Computed values

Q: What does LAK on r2SCAN geometries give for a Ga atom (bonded to 5 O; 2.10 Å from the defect) at an O vacancy (charge +2; the missing O was bonded to 4 Ga; nearest metals Ga at 2.1 Å, Ga at 2.1 Å, Ga at 2.3 Å, Ga at 2.4 Å and Ga at 3.1 Å) in amorphous form of Ga$_{2}$O$_{3}$ (remark: such values missed their lab check; a learned potential made the glass)?
A: The C_Q (e²qQ/h) of ⁷¹Ga is 18.8 MHz.

Task: estimate the DFT-r2SCAN result for a Ga atom (bonded to 4 O; 3.48 Å from the defect) at an O vacancy holding one H (charge -1; as H on metal; the missing O was bonded to 3 Ga; nearest metals Ga at 1.6 Å, Ga at 1.7 Å, Ga at 2.2 Å, Ga at 3.2 Å and Ga at 3.3 Å) in amorphous gallium-zinc oxide (5:1 Ga:Zn) (remark: such values missed their lab check; a learned potential made the glass; metals trap two of the electrons).
Answer: C_Q (e²qQ/h) of ⁷¹Ga 18.5 MHz and electric field gradient asymmetry parameter 0.44

Q: What does LAK on r2SCAN geometries give for a Ga atom (bonded to 4 O at 1.77 to 1.92 Å) in amorphous mixed oxide of indium, gallium and zinc in the atomic proportions 2:3:1 (quenched sample no. 7, free of defects) (remark: such values missed their lab check; a learned potential made the glass)?
A: The C_Q (e²qQ/h) of ⁷¹Ga is -26.2 MHz.

Q: What does HSE06 on r2SCAN geometries give for a Ga atom (bonded to 4 O; 3.22 Å from the defect) at an O vacancy (charge +2; the missing O was bonded to 2 Ga and 1 Zn; nearest metals Zn at 1.9 Å, Ga at 2.5 Å, Ga at 2.8 Å, Ga at 2.8 Å and Ga at 3.2 Å) in amorphous gallium-zinc oxide (2:1 Ga:Zn) (remark: such values missed their lab check; a learned potential made the glass)?
A: The C_Q (e²qQ/h) of ⁷¹Ga is 15.5 MHz.

Q: What does DFT-r2SCAN give for a Ga atom (with a share of the trapped electrons; neighbours O at 1.89, 1.92 and 2.09 Å; nearest metal In at 2.66 Å; 2.71 Å from the defect) at interstitial H (charge -1; as a hydroxyl; nearest metals Ga at 2.5 Å, In at 2.7 Å, Ga at 2.7 Å, Ga at 2.9 Å and Ga at 2.9 Å) in amorphous indium-gallium oxide (1:5 In:Ga) (remark: such values missed their lab check; a learned potential made the glass; metals trap two of the electrons, and in HSE06 such forms are almost never as stable as charge +1)?
A: The C_Q (e²qQ/h) of ⁷¹Ga is 19.3 MHz and the electric field gradient asymmetry parameter is 0.47.

Q: What does HSE06 on r2SCAN geometries give for a Ga atom (bonded to 6 O; 3.65 Å from the defect) at an O vacancy holding one H (charge +1; as H on metal; the missing O was bonded to 1 In, 2 Ga and 1 Zn; nearest metals Ga at 1.9 Å, In at 2.4 Å, Zn at 2.5 Å, Ga at 2.6 Å and Ga at 3.5 Å) in amorphous mixed oxide of indium, gallium and zinc in the atomic proportions 3:2:1 (remark: such values missed their lab check; a learned potential made the glass)?
A: The C_Q (e²qQ/h) of ⁷¹Ga is 15.6 MHz.

Task: estimate the HSE06 on r2SCAN geometries result for a Ga atom (bonded to 5 O; 3.83 Å from the defect) at an O vacancy (charge +2; the missing O was bonded to 1 In, 2 Ga and 1 Zn; nearest metals Ga at 1.9 Å, Zn at 2.2 Å, In at 2.3 Å, Ga at 2.4 Å and Ga at 3.5 Å) in amorphous mixed oxide of indium, gallium and zinc in the atomic proportions 1:4:1 (remark: such values missed their lab check; a learned potential made the glass; includes a lasting rearrangement of the glass).
Answer: C_Q (e²qQ/h) of ⁷¹Ga 20.5 MHz

Q: What does r2SCAN with semicore states give for a Ga atom (bonded to 4 O at 1.83 to 1.90 Å) in amorphous Ga-Zn oxide (Ga:Zn = 1:1) (defect-free, quenched sample 5) (remark: such values missed their lab check; a learned potential made the glass)?
A: The C_Q (e²qQ/h) of ⁷¹Ga is -8.3 MHz.

Task: estimate the LAK on r2SCAN geometries result for a Ga atom (bonded to 5 O; 2.51 Å from the defect) at interstitial H (charge +1; as a hydroxyl; nearest metals Ga at 2.5 Å, Ga at 2.7 Å, Ga at 2.7 Å, In at 2.7 Å and Ga at 3.3 Å) in amorphous indium-gallium oxide (1:2 In:Ga) (remark: such values missed their lab check; a learned potential made the glass).
Answer: C_Q (e²qQ/h) of ⁷¹Ga -11.7 MHz

Task: estimate the r2SCAN with semicore states result for a Ga atom (bonded to 4 O at 1.83 to 1.89 Å) in amorphous mixed oxide of indium, gallium and zinc in the atomic proportions 2:1:3 (quenched sample no. 6, free of defects) (remark: such values missed their lab check; a learned potential made the glass).
Answer: C_Q (e²qQ/h) of ⁷¹Ga 16.8 MHz

Task: estimate the DFT-r2SCAN result for a Ga atom (bonded to 4 O; 3.24 Å from the defect) at interstitial H (charge -1; as H on metal; nearest metals Ga at 1.5 Å, Ga at 2.7 Å, Ga at 2.8 Å, Ga at 3.2 Å and Zn at 3.3 Å) in a-InGaZnO$_{4}$ at a low density of 5.53 g/cm³ (remark: such values missed their lab check; a learned potential made the glass; usually not the lowest form at this charge; includes a lasting rearrangement of the glass).
Answer: C_Q (e²qQ/h) of ⁷¹Ga 16.7 MHz and electric field gradient asymmetry parameter 0.29

Task: estimate the DFT-r2SCAN result for a Ga atom (bonded to 5 O; 3.95 Å from the defect) at an O vacancy holding one H (charge +1; as H on metal; the missing O was bonded to 1 In and 2 Ga; nearest metals Ga at 1.8 Å, Ga at 2.2 Å, In at 3.3 Å, In at 3.4 Å and Ga at 3.5 Å) in amorphous In-Ga-Zn oxide (In:Ga:Zn = 1:2:1) (remark: such values missed their lab check; a learned potential made the glass).
Answer: C_Q (e²qQ/h) of ⁷¹Ga 17.5 MHz and electric field gradient asymmetry parameter 0.76